Simulation summary

## cubic CdTe(100) on a tetragonal AgInTe2(001) substrate, coincidence cell 2
r2SCAN+rVV10 with HSE06 band edges results
remark: not checked against measurements
barrier height for holes going from CdTe to AgInTe2: -0.35 eV
barrier height for electrons going from AgInTe2 to CdTe: 0.15 eV

## film of monoclinic CuAl(10-1) on orthorhombic Cs2S3(110)
r2SCAN+rVV10 results
d_min (film–substrate): 2.24 Å
interface dipole Δ: 1.01 eV

## La3Sn7/ZnSe(001) interface
r2SCAN meta-GGA results
γ_int: -0.70 J m-2

## CaGe/β-Ga2O3(100) interface
r2SCAN with HSE06 band edges results
remark: this method failed its lab check
φ_Bn: 0.02 eV
φ_Bp: 4.16 eV

## film of hexagonal La(0001) on orthorhombic Si2N2O(010)
r2SCAN+rVV10 results
remark: this method failed a lab check: work of separation
work of separation: 2.84 J m-2

## bilayer Mn3Te4
r2SCAN+rVV10 results
remark: this method failed a lab check: work of separation
work of separation: 0.531 J m-2

## film of tetragonal Ca4As2O(001) on trigonal CaSb2O6(10-12)
r2SCAN+rVV10 results
work of separation: 1.57 J m-2
d_min (film–substrate): 2.21 Å
interface dipole Δ: -0.77 eV

## substitutional Ga on the Ge site at the GeO2/Ge(111) interface, incorporated dose: 1.79x10^14 at/cm2
HSE06 hybrid DFT results
remark: includes band bending; an idealized interface; this method failed its lab check
dopant-induced potential step at the GeO2/Ge interface (positive when GeO2 bands rise relative to Ge): 0.45 eV

## AlRe on amorphous SiO2
r2SCAN with HSE06 band edges results
remark: a learned potential made the glass; doubtful
φ_Bp: 5.478 eV

## CuPd(110) on C(111) (diamond structure)
r2SCAN+rVV10 with HSE06 band edges results
φ_Bn: 3.63 eV

## Se substituting for Ge or Si at the NiSi0.5Ge0.5(10-1)/Si0.5Ge0.5(111) interface, incorporated dose: 1.88x10^14 at/cm2
r2SCAN meta-GGA results
remark: an idealized interface; this method failed its lab check
Schottky barrier height for electrons: 0.25 eV
p-type Schottky barrier height: 0.35 eV

## film of cubic LaZn(111) on rhombohedral InF3(0001)
r2SCAN+rVV10 results
remark: this method failed a lab check: work of separation
work of separation: 3.00 J m-2

## Nb2AlC on O-terminated diamond(111)
r2SCAN with HSE06 band edges results
remark: this method failed its lab check
φ_Bn: 3.81 eV
φ_Bp: 1.49 eV

## film of cubic Ni3Si(100) on TiO2(112) [I41/amd]
r2SCAN+rVV10 results
d_min (film–substrate): 1.87 Å
interface dipole Δ: -0.31 eV

## C2/c Nb2O5(100) on I4/mmm Sr4P2O(101)
r2SCAN+rVV10 results
work of separation: 1.87 J m-2
d_min (film–substrate): 2.36 Å
interface dipole Δ: 2.45 eV

## monoclinic SrBi2O4(100) on a rhombohedral RbTmO2(10-14) substrate
r2SCAN+rVV10 with HSE06 band edges results
remark: 4f levels left out
barrier height for holes going from SrBi2O4 to RbTmO2: -0.05 eV
barrier height for electrons going from RbTmO2 to SrBi2O4: -1.63 eV